Calculated properties

HSE06 hybrid DFT gives the point defect Co_i in m-HfO2 (most stable geometry for each charge state) (remark: the supercell may bias an open shell's anisotropy; not checked against measurements) a (+2/+1) charge transition level above the VBM at -1.5% hydrostatic volume change of 3.066 eV, a (+2/+1) charge transition level above the VBM at +1.5% hydrostatic volume change of 3.052 eV, a (+2/+1) charge transition level above the VBM at -2% biaxial strain in the (001) plane of 3.066 eV, a (+2/+1) charge transition level above the VBM at +2% biaxial strain in the (001) plane of 3.081 eV, a (+2/+1) charge transition level above the VBM at -1% strain under uniaxial stress along [100] of 3.058 eV and a (+2/+1) charge transition level above the VBM at +1% strain under uniaxial stress along [100] of 3.049 eV. HSE06 hybrid DFT predicts that the point defect Al_i in w-AlN (most stable geometry for each charge state) (remark: not checked against measurements) has a (+1/0) charge transition level above the VBM at -1.5% hydrostatic volume change of 5.061 eV, a (+1/0) charge transition level above the VBM at +1.5% hydrostatic volume change of 4.990 eV, a (+1/0) charge transition level above the VBM at -2% biaxial strain in the (001) plane of 5.130 eV, a (+1/0) charge transition level above the VBM at +2% biaxial strain in the (001) plane of 4.888 eV, a Fermi level above EV at which the stable charge state changes between +1 and 0, for the lowest-energy defect orientation at -1% strain under uniaxial stress along [100] of 5.060 eV and a Fermi level above EV at which the stable charge state changes between +1 and 0, for the lowest-energy defect orientation at +1% strain under uniaxial stress along [100] of 5.019 eV. HSE06 hybrid DFT predicts that the point defect Cd_Zr in m-ZrO2 (most stable geometry for each charge state) (remark: not checked against measurements) has a (0/-2) charge transition level above the VBM at -1.5% hydrostatic volume change of 1.392 eV, a (0/-2) charge transition level above the VBM at +1.5% hydrostatic volume change of 1.383 eV, a (0/-2) charge transition level above the VBM at -2% biaxial strain in the (001) plane of 1.459 eV, a (0/-2) charge transition level above the VBM at +2% biaxial strain in the (001) plane of 1.374 eV, a (0/-2) charge transition level above the VBM at -1% strain under uniaxial stress along [100] of 1.401 eV and a (0/-2) charge transition level above the VBM at +1% strain under uniaxial stress along [100] of 1.368 eV. HSE06 hybrid DFT predicts that the point defect As_Ga in wurtzite GaN (most stable geometry for each charge state) (remark: not checked against measurements) has a (+2/0) charge transition level above the VBM at -1.5% hydrostatic volume change of 2.784 eV, a (+2/0) charge transition level above the VBM at +1.5% hydrostatic volume change of 2.679 eV, a (+2/0) charge transition level above the VBM at -2% biaxial strain in the (001) plane of 2.645 eV, a (+2/0) charge transition level above the VBM at +2% biaxial strain in the (001) plane of 2.662 eV, a (+2/0) charge transition level above the VBM at -1% strain under uniaxial stress along [100] of 2.680 eV and a (+2/0) charge transition level above the VBM at +1% strain under uniaxial stress along [100] of 2.707 eV. HSE06 hybrid DFT predicts that the N_O-N_O complex in rutile SnO2 [P42/mnm, No. 136] (most stable geometry for each charge state) (remark: the supercell may bias an open shell's anisotropy; its two charges lie on unlike sites or axes; not checked against measurements) has a (+2/0) charge transition level above the VBM at -1.5% hydrostatic volume change of 1.976 eV, a (+2/0) charge transition level above the VBM at +1.5% hydrostatic volume change of 1.978 eV, a (+2/0) charge transition level above the VBM at -2% biaxial strain in the (001) plane of 2.080 eV, a (+2/0) charge transition level above the VBM at +2% biaxial strain in the (001) plane of 1.924 eV, a Fermi level above EV at which the stable charge state changes between +2 and 0, for the lowest-energy defect orientation at -1% strain under uniaxial stress along [100] of 2.004 eV and a Fermi level above EV at which the stable charge state changes between +2 and 0, for the lowest-energy defect orientation at +1% strain under uniaxial stress along [100] of 1.988 eV. HSE06 hybrid DFT predicts that F on C's site next to interstitial F in 4H-SiC [P63mc] (in its lowest form at each charge) (remark: not checked against measurements) has a (+1/0) charge transition level above the VBM at -1.5% hydrostatic volume change of 2.650 eV, a (+1/0) charge transition level above the VBM at +1.5% hydrostatic volume change of 2.613 eV, a (+1/0) charge transition level above the VBM at -2% biaxial strain in the (001) plane of 2.541 eV, a (+1/0) charge transition level above the VBM at +2% biaxial strain in the (001) plane of 2.508 eV, a Fermi level above EV at which the stable charge state changes between +1 and 0, for the lowest-energy defect orientation at -1% strain under uniaxial stress along [100] of 2.596 eV and a Fermi level above EV at which the stable charge state changes between +1 and 0, for the lowest-energy defect orientation at +1% strain under uniaxial stress along [100] of 2.608 eV. HSE06 hybrid DFT predicts that the point defect Fe_Zn in B4 ZnO (most stable geometry for each charge state) (remark: not checked against measurements) has a (+1/0) charge transition level above the VBM at -1.5% hydrostatic volume change of 2.487 eV, a (+1/0) charge transition level above the VBM at -2% biaxial strain in the (001) plane of 2.456 eV, a Fermi level above EV at which the stable charge state changes between +1 and 0, for the lowest-energy defect orientation at -1% strain under uniaxial stress along [100] of 2.466 eV and a Fermi level above EV at which the stable charge state changes between +1 and 0, for the lowest-energy defect orientation at +1% strain under uniaxial stress along [100] of 2.479 eV. HSE06 hybrid DFT predicts that the point defect Te_O in monoclinic Ga2O3 (most stable geometry for each charge state) (remark: not checked against measurements) has a (+2/0) charge transition level above the VBM at -1.5% hydrostatic volume change of 2.241 eV, a (+2/0) charge transition level above the VBM at +1.5% hydrostatic volume change of 2.156 eV, a (+2/0) charge transition level above the VBM at +2% biaxial strain in the (001) plane of 2.022 eV, a (+2/0) charge transition level above the VBM at -1% strain under uniaxial stress along [100] of 2.215 eV and a (+2/0) charge transition level above the VBM at +1% strain under uniaxial stress along [100] of 2.172 eV. HSE06 hybrid DFT gives the H_i-H_i complex in A-type La2O3 (most stable geometry for each charge state) (remark: the pair may not be bound; not checked against measurements) a (0/-2) charge transition level above the VBM at -1.5% hydrostatic volume change of 3.678 eV, a (0/-2) charge transition level above the VBM at +1.5% hydrostatic volume change of 3.622 eV, a (0/-2) charge transition level above the VBM at -2% biaxial strain in the (001) plane of 3.746 eV, a (0/-2) charge transition level above the VBM at +2% biaxial strain in the (001) plane of 3.464 eV, a Fermi level above EV at which the stable charge state changes between 0 and -2, for the lowest-energy defect orientation at -1% strain under uniaxial stress along [100] of 3.628 eV and a Fermi level above EV at which the stable charge state changes between 0 and -2, for the lowest-energy defect orientation at +1% strain under uniaxial stress along [100] of 3.628 eV. HSE06 hybrid DFT predicts that F on O's site in HfSiO4 [I41/amd] (in its lowest form at each charge) (remark: a doubtful state; not checked against measurements) has a (+1/-1) charge transition level above the VBM at -1.5% hydrostatic volume change of 5.539 eV, a (+1/-1) charge transition level above the VBM at +1.5% hydrostatic volume change of 5.457 eV, a (+1/-1) charge transition level above the VBM at -2% biaxial strain in the (001) plane of 5.480 eV, a (+1/-1) charge transition level above the VBM at +2% biaxial strain in the (001) plane of 5.506 eV, a Fermi level above EV at which the stable charge state changes between +1 and -1, for the lowest-energy defect orientation at -1% strain under uniaxial stress along [100] of 5.502 eV and a Fermi level above EV at which the stable charge state changes between +1 and -1, for the lowest-energy defect orientation at +1% strain under uniaxial stress along [100] of 5.509 eV. HSE06 hybrid DFT gives the Li_Zn-Hf_In complex in InGaZnO4 [P2/m, No. 10] (ordered cation distribution, stable (not metastable) configuration for each charge state) (remark: the supercell may bias an open shell's anisotropy; not checked against measurements) a (+1/0) charge transition level above the VBM at -1.5% hydrostatic volume change of 0.224 eV, a (+1/0) charge transition level above the VBM at +1.5% hydrostatic volume change of 0.318 eV, a (+1/0) charge transition level above the VBM at -2% biaxial strain in the (001) plane of 0.301 eV, a (+1/0) charge transition level above the VBM at +2% biaxial strain in the (001) plane of 0.222 eV, a (+1/0) charge transition level above the VBM at -1% strain under uniaxial stress along [100] of 0.276 eV and a (+1/0) charge transition level above the VBM at +1% strain under uniaxial stress along [100] of 0.266 eV. HSE06 hybrid DFT predicts that the point defect B_Si in Si2N2O [Cmc21, No. 36] (most stable geometry for each charge state) (remark: the supercell may bias an open shell's anisotropy; not checked against measurements) has a (+1/0) charge transition level above the VBM at -1.5% hydrostatic volume change of 0.282 eV, a (+1/0) charge transition level above the VBM at +1.5% hydrostatic volume change of 0.238 eV, a (+1/0) charge transition level above the VBM at -2% biaxial strain in the (001) plane of 0.399 eV, a (+1/0) charge transition level above the VBM at +2% biaxial strain in the (001) plane of 0.192 eV, a (+1/0) charge transition level above the VBM at -1% strain under uniaxial stress along [100] of 0.287 eV and a (+1/0) charge transition level above the VBM at +1% strain under uniaxial stress along [100] of 0.227 eV. HSE06 hybrid DFT predicts that interstitial vanadium (V, which isn't a vacancy) in zinc-blende SiGe [F-43m] (an ordered alloy, in its lowest form at each charge) (remark: the spin is unsure; not checked against measurements) has a (+2/+1) charge transition level above the VBM at -1.5% hydrostatic volume change of 0.409 eV, a (+2/+1) charge transition level above the VBM at +1.5% hydrostatic volume change of 0.423 eV, a charge transition level ε(+2/+1) relative to the VBM at -2% biaxial strain in the (001) plane, most favorable defect orientation of 0.270 eV, a charge transition level ε(+2/+1) relative to the VBM at +2% biaxial strain in the (001) plane, most favorable defect orientation of 0.227 eV, a Fermi level above EV at which the stable charge state changes between +2 and +1, for the lowest-energy defect orientation at -1% strain under uniaxial stress along [110] of 0.337 eV and a Fermi level above EV at which the stable charge state changes between +2 and +1, for the lowest-energy defect orientation at +1% strain under uniaxial stress along [110] of 0.371 eV. HSE06 hybrid DFT gives vanadium (V, which isn't a vacancy) on Si's site in beta-Si3N4 [P63/m] (in its lowest form at each charge) (remark: the supercell may bias an open shell's anisotropy; not checked against measurements) a (0/-1) charge transition level above the VBM at -1.5% hydrostatic volume change of 2.786 eV, a (0/-1) charge transition level above the VBM at +1.5% hydrostatic volume change of 2.649 eV, a (0/-1) charge transition level above the VBM at -2% biaxial strain in the (001) plane of 2.826 eV, a (0/-1) charge transition level above the VBM at +2% biaxial strain in the (001) plane of 2.589 eV, a Fermi level above EV at which the stable charge state changes between 0 and -1, for the lowest-energy defect orientation at -1% strain under uniaxial stress along [100] of 2.715 eV and a Fermi level above EV at which the stable charge state changes between 0 and -1, for the lowest-energy defect orientation at +1% strain under uniaxial stress along [100] of 2.667 eV. HSE06 hybrid DFT predicts that the N_O-C_O complex in ordered Hf0.5Zr0.5O2 [Pc, No. 7] (ordered alloy, ground-state structure in each charge state) (remark: its two charges lie on unlike sites or axes; not checked against measurements) has a (+3/+1) charge transition level above the VBM at -1.5% hydrostatic volume change of 2.927 eV, a (+3/+1) charge transition level above the VBM at +1.5% hydrostatic volume change of 2.976 eV, a (+3/+1) charge transition level above the VBM at -2% biaxial strain in the (001) plane of 3.164 eV, a (+3/+1) charge transition level above the VBM at +2% biaxial strain in the (001) plane of 2.767 eV, a (+3/+1) charge transition level above the VBM at -1% strain under uniaxial stress along [100] of 2.954 eV and a (+3/+1) charge transition level above the VBM at +1% strain under uniaxial stress along [100] of 2.945 eV. HSE06 hybrid DFT predicts that the point defect N_O in rutile GeO2 (most stable geometry for each charge state) (remark: the supercell may bias an open shell's anisotropy; not checked against measurements) has a (0/-1) charge transition level above the VBM at -1.5% hydrostatic volume change of 2.262 eV, a (0/-1) charge transition level above the VBM at +1.5% hydrostatic volume change of 2.222 eV, a (0/-1) charge transition level above the VBM at -2% biaxial strain in the (001) plane of 2.286 eV, a (0/-1) charge transition level above the VBM at +2% biaxial strain in the (001) plane of 2.183 eV, a (0/-1) charge transition level above the VBM at -1% strain under uniaxial stress along [100] of 2.256 eV and a (0/-1) charge transition level above the VBM at +1% strain under uniaxial stress along [100] of 2.242 eV.